DFT results

| crystal | system | functional | remark | result |
|---|---|---|---|---|
| amorphous Ga2O3 | Ga atom (bonded to 4 O; 3.55 Å from the defect) at an O vacancy (charge 0; the missing O was bonded to 3 Ga; nearest metals Ga at 1.4 Å, Ga at 1.7 Å, Ga at 2.3 Å, Ga at 3.3 Å and Ga at 3.4 Å) | LAK on r²SCAN geometries | such values missed their lab check; a learned potential made the glass; includes a lasting rearrangement of the glass | ⁷¹Ga quadrupole coupling constant (C_Q) -17.2 MHz |
| In-Ga-O in the amorphous phase (In:Ga at. ratio 1:2) | Ga atom (bonded to 4 O at 1.83 to 1.90 Å), defect-free, quenched sample 5 | r²SCAN | such values missed their lab check; a learned potential made the glass | ⁷¹Ga quadrupole coupling constant (C_Q) 9.8 MHz; electric-field-gradient (EFG) asymmetry η 0.28 |
| amorphous 1:4:1 indium-gallium-zinc oxide | Ga atom (bonded to 5 O; 3.50 Å from the defect) at an O vacancy holding one H (charge +1; as H on metal; the missing O was bonded to 1 In, 2 Ga and 1 Zn; nearest metals Ga at 1.8 Å, Zn at 2.1 Å, Ga at 2.3 Å, In at 2.4 Å and Ga at 3.5 Å) | LAK on r²SCAN geometries | such values missed their lab check; a learned potential made the glass | ⁷¹Ga quadrupole coupling constant (C_Q) 23.7 MHz |
| low-density amorphous structure of InGaZnO4 at 4.75 grams per cubic centimetre | Ga atom (bonded to 5 O; to 4 O without the defect; 3.71 Å from the defect) at an O vacancy with one H 4.1 Å away (charge +1; as H on metal; the missing O was bonded to 2 Ga and 1 Zn; the metals nearest to the vacant site are Zn at 2.0 Å, Ga at 2.5 Å, Ga at 3.3 Å, In at 3.6 Å and In at 3.7 Å) | HSE06 on r²SCAN geometries | such values missed their lab check; a learned potential made the glass; includes a lasting rearrangement of the glass; the sign means little, as η is near 1 | ⁷¹Ga quadrupole coupling constant (C_Q) -21.6 MHz |
| Ga-Zn-O in the amorphous phase (Ga:Zn at. ratio 5:1) | Ga atom (bonded to 5 O at 1.90 to 1.93 Å), defect-free, quenched sample 5 | HSE06 on r²SCAN geometries | such values missed their lab check; a learned potential made the glass | ⁷¹Ga quadrupole coupling constant (C_Q) -15.1 MHz |
| In-Ga-O in the amorphous phase (In:Ga at. ratio 1:5) | Ga atom (bonded to 4 O; 3.56 Å from the defect) at an O vacancy holding one H (charge -1; as H on metal; the missing O was bonded to 1 In and 2 Ga; nearest metals Ga at 1.8 Å, In at 2.1 Å, Ga at 2.1 Å, Ga at 3.4 Å and Ga at 3.6 Å) | HSE06 on r²SCAN geometries | such values missed their lab check; a learned potential made the glass; metals trap two of the electrons, and in HSE06 such forms are almost never as stable as charge +1 | ⁷¹Ga quadrupole coupling constant (C_Q) 19.3 MHz |
| Ga-Zn-O in the amorphous phase (Ga:Zn at. ratio 2:1) | Ga atom (bonded to 4 O at 1.82 to 1.90 Å) (the higher in coupling of 2 such), defect-free, quenched sample 4 | HSE06 on r²SCAN geometries | such values missed their lab check; a learned potential made the glass | ⁷¹Ga quadrupole coupling constant (C_Q) -16.8 MHz |
| amorphous 1:2:1 indium-gallium-zinc oxide | Ga atom (bonded to 4 O; 2.52 Å from the defect) at interstitial H (charge +1; as a hydroxyl; nearest metals Ga at 2.5 Å, Ga at 2.5 Å, Zn at 2.9 Å, In at 3.0 Å and In at 3.9 Å) | LAK on r²SCAN geometries | such values missed their lab check; a learned potential made the glass | ⁷¹Ga quadrupole coupling constant (C_Q) 21.4 MHz |
| amorphous 2:3:1 indium-gallium-zinc oxide | Ga atom (bonded to 4 O; to 5 O without the defect; 2.17 Å from the defect) at an O vacancy (charge +2; the missing O was bonded to 1 In and 2 Ga; nearest metals Ga at 2.2 Å, In at 2.2 Å, Ga at 2.8 Å, Zn at 3.0 Å and In at 3.1 Å) | LAK on r²SCAN geometries | such values missed their lab check; a learned potential made the glass | ⁷¹Ga quadrupole coupling constant (C_Q) 24.1 MHz |
| In-Ga-O in the amorphous phase (In:Ga at. ratio 3:1) | Ga atom (bonded to 4 O; 3.21 Å from the defect) at interstitial H (charge -1; as a hydroxyl; nearest metals Ga at 2.7 Å, Ga at 2.7 Å, In at 2.8 Å, In at 2.8 Å and Ga at 3.2 Å) | r²SCAN | such values missed their lab check; a learned potential made the glass; metals trap two of the electrons, and in HSE06 such forms are almost never as stable as charge +1; includes a lasting rearrangement of the glass; the sign means little, as η is near 1 | ⁷¹Ga quadrupole coupling constant (C_Q) 13.9 MHz; electric-field-gradient (EFG) asymmetry η 0.95 |
| Ga-Zn-O in the amorphous phase (Ga:Zn at. ratio 1:1) | Ga atom (bonded to 5 O; 3.02 Å from the defect) at interstitial H (charge +1; as a hydroxyl; nearest metals Zn at 2.4 Å, Zn at 2.5 Å, Zn at 2.5 Å, Ga at 3.0 Å and Zn at 3.0 Å) | HSE06 on r²SCAN geometries | such values missed their lab check; a learned potential made the glass; the sign means little, as η is near 1 | ⁷¹Ga quadrupole coupling constant (C_Q) 7.5 MHz |
| amorphous 1:3:6 indium-gallium-zinc oxide | Ga atom (bonded to 5 O at 1.85 to 2.05 Å), defect-free, quenched sample 5 | r²SCAN | such values missed their lab check; a learned potential made the glass | ⁷¹Ga quadrupole coupling constant (C_Q) -10.5 MHz; electric-field-gradient (EFG) asymmetry η 0.67 |
| amorphous 3:2:1 indium-gallium-zinc oxide | Ga atom (bonded to 4 O; 3.79 Å from the defect) at interstitial H (charge -1; as a hydroxyl; nearest metals Ga at 2.4 Å, In at 2.8 Å, In at 3.0 Å, In at 3.2 Å and Ga at 3.2 Å) | r²SCAN | such values missed their lab check; a learned potential made the glass; it may ionize in a larger cell; metals trap two of the electrons, and in HSE06 such forms are almost never as stable as charge +1; includes a lasting rearrangement of the glass | ⁷¹Ga quadrupole coupling constant (C_Q) 17.9 MHz; electric-field-gradient (EFG) asymmetry η 0.09 |
| amorphous In-Ga oxide (In:Ga = 2:1) | Ga atom (bonded to 4 O; 3.67 Å from the defect) at interstitial H (charge -1; as H on metal; nearest metals In at 1.7 Å, Ga at 2.6 Å, In at 2.8 Å, In at 3.0 Å and In at 3.4 Å) | r²SCAN | such values missed their lab check; a learned potential made the glass; usually not the lowest form at this charge; includes a lasting rearrangement of the glass | ⁷¹Ga quadrupole coupling constant (C_Q) 25.8 MHz; electric-field-gradient (EFG) asymmetry η 0.18 |